DFT results

formula; space group; system; theory; C–H bond length at the defect [Å]; total spin magnetic moment [μB]
alpha-quartz SiO2; P3221; C on O's site next to interstitial H, charge +1, C1 symmetry; DFT-r2SCAN; 1.094; 0